HCO on η2-CuAl(001) with mixed Al/Cu termination (cell axes ordered b < c < a)
functional: RPBE//rev-vdW-DF2
remark: the same calculation in rev-vdW-DF2 missed its lab check
formation energy taking CH4(g), H2O(g) and H2(g) as reference states: 1.59 eV

In_As near the HfO2/In-terminated InAs(001) interface, 1.1 Å into the InAs from interface 2, the lower cation-terminated (001) face of InAs against HfO2, at a site bonded to 4 In, Fermi level at the VBM of InAs, against tetragonal In and grey As
functional: DFT-HSE06
remark: one site in one model; includes a wider rearrangement of the stack; not converged with the cell's size; a hybrid's energy for a metal is a doubtful reference; not checked against measurements
defect formation energy in charge state +4: 0.48 eV
defect formation energy in charge state +3: 1.31 eV
defect formation energy in charge state +2: 1.21 eV

HCOO* on (CH3)3CN-precovered Mo(110), 1.7 (CH3)3CN nm⁻², supercell area of 1.75 nm²
functional: rev-vdW-DF2
remark: this method missed its lab check on clean surfaces
formation energy taking H2O(g), CH4(g) and H2(g) as reference states: -0.28 eV

atomic H on H-precovered Ir(211) (9.1 H/nm²), supercell area of 1.09 nm²
functional: RPBE//rev-vdW-DF2
remark: the same calculation in rev-vdW-DF2 missed its lab check on clean surfaces
ΔE_f (vs. H2(g)): -0.28 eV
ΔE_ads relative to the clean surface (positive = weaker adsorption): 0.36 eV

amorphous Ga-Zn-O (Ga:Zn = 1:1) containing one interstitial O2 molecule, located by a void, where at net charge 0 it sits as triplet molecular O2, one end forming a 2.33 Å Zn–O bond and the other O free of metal bonds, electron chemical potential at the CBM, referred to gaseous O2
functional: DD-PBE0
remark: a learned potential made the glass; not checked against measurements, and a related check on crystals missed; without dispersion; one site in one model
formation energy in charge state 0: 0.77 eV
formation energy in charge state -1: -1.20 eV

vacant O site near the junction of HfSiO4 with the (001) surface of Si, 1.2 Å into the amorphous HfSiO4 from interface 2, the lower (001) face of Si against HfSiO4, at a site bonded to 1 Hf + 1 Si, Fermi level at the VBM of Si, against O2 molecules
functional: HISS
remark: one site in one model; not converged with the cell's size; a lower structure may be missing; not checked against measurements
defect formation energy in charge state +2: 6.16 eV

Ru(tmm)(CO) adsorbed on Al/Ru-terminated RuAl(110), tmm: trimethylenemethane
functional: r2SCAN+rVV10//rev-vdW-DF2
remark: the same calculation in rev-vdW-DF2 missed its lab check; the slab's lower magnetic state isn't used
reaction energy to form it from solid ruthenium and gaseous CH4, H2O and H2: 4.97 eV

CHCHCCH(O)CH2CH2CC/Rh(100) adsorption system
functional: optB88-vdW//rev-vdW-DF2
remark: the same calculation in rev-vdW-DF2 missed its lab check
formation energy taking CH4(g), H2O(g) and H2(g) as reference states: 6.75 eV

interstitial K in the Si4O5N2/Si(001) interface region, 0.3 Å into the Si from interface 2, bonded to 1 H + 2 N + 6 O at charge +1, bonded to 1 H + 2 N + 2 O + 2 Si at charge -1, Fermi level at the VBM of Si, against bcc K
functional: DFT-r2SCAN
remark: one site in one model; includes a wider rearrangement of the stack; not checked against measurements
defect formation energy in charge state 0: 2.91 eV
defect formation energy in charge state -1: 3.75 eV

SiF* on Si-terminated HfSi(210) (cell axes b < c < a)
functional: r2SCAN+rVV10//rev-vdW-DF2
remark: the same calculation in rev-vdW-DF2 missed its lab check; some starts fell apart, so it may be short-lived
formation energy taking HF(g), SiH4(g) and H2(g) as reference states: -1.12 eV

adsorbed SiH3 on Si-terminated Mo3Si(110) carrying 17.7 pre-adsorbed F per nm², supercell area of 1.35 nm²
functional: r2SCAN+rVV10//rev-vdW-DF2
remark: the same calculation in rev-vdW-DF2 missed its lab check on clean surfaces; the surface itself rearranges; the layer rearranges into a higher form than its reference, and a lower one may exist
ΔE_form (ref. SiH4(g) and H2(g)): 1.56 eV
ΔE_ads relative to the clean surface (positive = weaker adsorption): 2.87 eV

CH3CHCCHCCHCH adsorbed on Co/Si-terminated CoSi2(110)
functional: RPBE//rev-vdW-DF2
remark: the same calculation in rev-vdW-DF2 missed its lab check
ΔE_form (ref. CH4(g) and H2(g)): 8.21 eV

interstitially incorporated H close to where an amorphous SiO2 film meets a single layer of MoS2, 5.1 Å into the amorphous SiO2 from interface 2, bonded to 1 O at charge +1, bonded to 1 Si at charge -1, Fermi level at the VBM of monolayer MoS2, against H2 molecules
functional: r2SCAN+rVV10
remark: one site in one model; its depth differs with its charge; not checked against measurements
defect formation energy in charge state +1: 0.10 eV
defect formation energy in charge state -1: 3.28 eV

Al(CH3) at Al-terminated ZrAl3(110) (D0₂₃ phase)
functional: optB88-vdW//rev-vdW-DF2
remark: the same calculation in rev-vdW-DF2 missed its lab check
E_form (ref. Al(s), CH4(g), H2(g)): 0.10 eV

fluorine incorporated in place of oxygen in an amorphous Ga-Zn-O network (Ga-to-Zn ratio of 1 to 2), averaged over 4 sites with the defect anion coordinated by 1 Ga and 2 Zn, E_F at the CBM, referenced to ½F2 and ½O2
functional: DFT-HSE06
remark: a learned potential made the glass; not checked against measurements; some of its traps are shallow in r2SCAN, and may ionise in a larger cell
formation energy in charge state -1: 0.26 eV

hydrogen adatom on Al-terminated Al3Ta(110) bearing 17.2 preadsorbed hydrogen atoms per square nanometre, supercell area of 1.4 nm²
functional: rev-vdW-DF2
remark: this method missed its lab check on clean surfaces; the surface itself rearranges; the search may have missed a lower arrangement of the layer; may include a further rebuilding of the surface
ΔE_f (vs. H2(g)): -0.20 eV
ΔE_ads relative to the clean surface (positive = weaker adsorption): -0.26 eV